Simulation summary

When triclinic RbAlBr<sub>6</sub> (P1) is calculated with r²SCAN+rVV10, the Al quadrupolar coupling constant C<sub>Q</sub> (absolute value) is 1.24 MHz and the Al NQR frequency ν<sub>NQR</sub> (highest line) is 0.363 MHz.
We ran r2SCAN meta-GGA on PdCrTeO6 (P42nm) and found that its Pd 4d projected DOS at the Fermi level (states/eV per Pd atom) is 0.57, its Cr 3d projected DOS at the Fermi level (states/eV per Cr atom) is 0.10, its Te 5s projected DOS at the Fermi level (states/eV per Te atom) is 0.030, its Te 5p projected DOS at the Fermi level (states/eV per Te atom) is 0.017 and its O 2p projected DOS at the Fermi level (states/eV per O atom) is 0.077.
We ran r²SCAN+rVV10 on triclinic PbC<sub>12</sub>N<sub>4</sub>H<sub>10</sub>Br<sub>2</sub> (P-1) and found that its energy above the convex hull is 253 meV atom⁻¹, its E<sub>coh</sub> is 4.90 eV/atom, its ρ<sub>calc</sub> is 2.51 g cm⁻³ and its formation energy E<sub>f</sub> calculated with spin–orbit coupling (SOC) is -0.025 eV/atom.
We ran r²SCAN+rVV10 on monoclinic C<sub>11</sub>H<sub>11</sub>I<sub>2</sub>N<sub>5</sub>O<sub>4</sub> (C2/c) and found that its zz component of the I electric-field-gradient tensor in its principal axis system is 176 ×10²¹ V/m², its η<sub>Q</sub>(I) is 0.03, its I quadrupolar coupling constant C<sub>Q</sub> (absolute value) is 2921 MHz and its I NQR frequency ν<sub>NQR</sub> (highest line) is 876 MHz.
We ran r2SCAN meta-GGA on GdFeB4 (Pbam) and found that its zz component of the Gd electric-field-gradient tensor in its principal axis system is -3.73 ×10²¹ V/m², its η<sub>Q</sub>(Gd) is 0.05, its Gd quadrupolar coupling constant C<sub>Q</sub> (absolute value) is 114 MHz, its Gd NQR frequency ν<sub>NQR</sub> (highest line) is 57.3 MHz, its zz component of the Fe electric-field-gradient tensor in its principal axis system is -1.20 ×10²¹ V/m² and its η<sub>Q</sub>(Fe) is 0.29.
When NiCu3Al2 (Cmmm) is calculated with r2SCAN meta-GGA, the Ni 3d projected DOS at the Fermi level (states/eV per Ni atom) is 0.53, the Cu 3d projected DOS at the Fermi level (states/eV per Cu atom) is 0.11 and the Al 3p projected DOS at the Fermi level (states/eV per Al atom) is 0.36.
We ran HSE06 hybrid DFT on NbTe2 (R3m) and found that its maximum magnitude of the atomic-sphere moment μ(Nb) is 0.69 μB.
We ran r2SCAN meta-GGA on hexagonal CuTi<sub>4</sub>N<sub>2</sub>S (P-6m2) and found that its Cu 3d electron count per atom (filled states) is 9.7, its DOS-weighted average of E − E<sub>F</sub> over occupied Cu 3d states is -2.97 eV, its Ti 3d electron count per atom (filled states) is 2.7, its DOS-weighted average of E − E<sub>F</sub> over occupied Ti 3d states is -2.82 eV, its N 2p electron count per atom (filled states) is 4.2 and its DOS-weighted average of E − E<sub>F</sub> over occupied N 2p states is -5.61 eV.
We ran r2SCAN meta-GGA on Lu2Au (Pnma) and found that its elastic constant C<sub>44</sub> is 43.7 GPa, its elastic constant C<sub>55</sub> is 20.2 GPa and its elastic constant C<sub>66</sub> is 44.4 GPa.
When monoclinic BaB<sub>4</sub>O<sub>6</sub>F<sub>2</sub> (Cc) is calculated with r2SCAN meta-GGA, the electron DOS mass m<sub>de</sub> is 0.72 m₀, the effective DOS N<sub>c</sub> (T = 300 K) is 1.5e+19 cm^-3, the splitting between the lowest and second-lowest conduction bands is 1.17 eV, the hole eff. mass is 23 m₀, the m*<sub>DOS</sub>,h is 17 m₀ and the effective valence band density of states (300 K) is 1.8e+21 cm^-3.
When monoclinic Tl<sub>2</sub>HgBr<sub>2</sub>Cl<sub>2</sub> (C2/m) is calculated with HSE06 hybrid DFT, the calculated band gap is 2.53 eV.
We ran r²SCAN shifted to the HSE06 gap on RbGaP4O12 (C2/m) and found that its refractive index n (λ → ∞) is 1.53, its ε<sub>inf</sub> is 2.34, its index of refraction at 589 nm is 1.54, its birefringence Δn at long wavelengths is 0.015, its optical anisotropy Δn (589 nm) is 0.016 and its ν<sub>d</sub> is 82.
We ran r2SCAN meta-GGA on Ni9Si4B2 (I-42m) and found that its color coordinate L* is 76, its a* is 0.00, its b* (CIELAB color) is 3 and its chroma C* is 3.
When Ba4ScNb3O12 (Im-3m) is calculated with r2SCAN meta-GGA, the unscreened free-electron (Drude) plasma energy is 3.06 eV, the lowest plasmon frequency is 1.52 eV, the transparency bandwidth above the plasmon resonance is 2.65 eV, the opaque-surface solar absorptance α<sub>sol</sub> is 71 %, the daylight transmittance of a 10 nm film is 97 % and the interband ε<sub>2</sub> averaged over 800–2500 nm is 0.79.
When monoclinic SrIn<sub>2</sub>I<sub>4</sub> (C2/m) is calculated with r²SCAN+rVV10, the energy above the convex hull is 40 meV atom⁻¹, the E<sub>coh</sub> is 2.96 eV/atom, the ρ<sub>calc</sub> is 4.69 g cm⁻³ and the formation energy E<sub>f</sub> calculated with spin–orbit coupling (SOC) is -1.074 eV/atom.
When BaP2 (C2/m) is calculated with r²SCAN+rVV10, the closest P–P contact distance is 2.09 angstrom and the minimum barium–phosphorus bond distance d<sub>min</sub> is 3.16 angstrom.